B on the Si site in orthorhombic MgSiN₂ (x_B = 25%) was studied in PBE, where its M_tot per cell equals 1 μ_B and its maximum atom-resolved spin moment equals 0.155 μ_B.

tetragonal ordered BeSe₀.₅S₀.₅ [P4̄m2] was studied in PBEsol, where its volume per atom equals 15.5 Å³ per atom.

Ge on the As site (site 3 of 3) in triclinic Ga₆PNAs₃Sb [P1] (substitution level 1/12) was studied in r²SCAN, where its DOS within ~0.4 eV of E_F equals 0.087 states/eV per atom.

Within PBE0@PBE, a 2D slab of orthorhombic GaSBr [Pmmn] (1-layer slab) is found to have a theoretical band gap of 3.01 eV.

The (1 1 0) surface of orthorhombic CuIn₄ [Ccce] (d_slab = 5.4 Å) was studied in LDA, where its WF equals 4.34 eV.

Within r2SCAN+rVV10, orthorhombic Hf₂TiNb₂C₂N₃ [Imm2] (remark: doubtful: it includes the strain energy of another functional's geometry) is found to have a ΔE_mix vs. Imm2 Ti₃Nb₂C₂N₃ and Imm2 Hf₃Nb₂C₂N₃ of 3.829 meV atom⁻¹.

Sn3CSi8 [C222] was studied in PBEsol, where its formation energy per atom equals 0.22 eV/atom.

Within PET-OMat-S (machine-learned potential), tetragonal ordered Mg₀.₅Zn₀.₅O [P4/mmm] is found to have a K_0 of 153 GPa.